{"formula": "CaRhAs2", "sg": "Pnma", "xc": "DFT-r2SCAN", "ΔH_f [eV atom⁻¹]": -0.9}
{"formula": "Sc₄CoZn₃", "sg": "P4/mmm", "xc": "DFT-r2SCAN", "ΔH_f [eV atom⁻¹]": -0.4}
{"formula": "BaNi2Al9", "sg": "P6/mmm", "xc": "DFT-r2SCAN", "ΔH_f [eV atom⁻¹]": -0.4}
{"formula": "Ca₃Ga₂Si₃O₁₂", "sg": "Ia3̄d", "xc": "r²SCAN+rVV10", "ΔH_f [eV atom⁻¹]": -3.1}
{"formula": "NaAg₂", "sg": "Fd3̄m", "xc": "DFT-r2SCAN", "ΔH_f [eV atom⁻¹]": -0.1}
{"formula": "MgCd7Zn8Se8S8", "sg": "P1", "xc": "DFT-r2SCAN", "ΔH_f [eV atom⁻¹]": -0.8}
{"formula": "inverse spinel Zn2SnO4", "sg": "Imma", "xc": "r²SCANh", "ΔH_f [eV atom⁻¹]": -1.7}
{"formula": "CoTi₄S₈", "sg": "C2/m", "xc": "DFT-r2SCAN", "ΔH_f [eV atom⁻¹]": -1.4}
{"formula": "Ni₂SnO₄", "sg": "Fd3̄m", "xc": "r²SCAN+U", "ΔH_f [eV atom⁻¹]": -1.5}
{"formula": "Sc₂IrO₆", "sg": "P321", "xc": "DFT-r2SCAN", "ΔH_f [eV atom⁻¹]": -2.4}
{"formula": "InNbO₃", "sg": "C2/m", "xc": "DFT-HSE06", "ΔH_f [eV atom⁻¹]": -2.1}
{"formula": "Bi4Sb3Te", "sg": "P-3m1", "xc": "r²SCAN+rVV10", "ΔH_f [eV atom⁻¹]": -0.1}
{"formula": "Ta₂Al₃C₄", "sg": "P6₃/mmc", "xc": "DFT-r2SCAN", "ΔH_f [eV atom⁻¹]": -0.4}
{"formula": "NiIn₁₈Mo₂O₃₆", "sg": "P1", "xc": "r²SCANh", "ΔH_f [eV atom⁻¹]": -1.7}
{"formula": "LiCo₃O₆", "sg": "C2/m", "xc": "DFT-r2SCAN", "ΔH_f [eV atom⁻¹]": -1.3}
{"formula": "AgIrF6", "sg": "R-3", "xc": "DFT-r2SCAN", "ΔH_f [eV atom⁻¹]": -1.6}